Computed values

r2SCAN+rVV10 run on C16H17ClN4OS [P-1] finished: me* at 12° from [110] = 6.6 m0, me* at 23° from [1−10] = 6.8 m0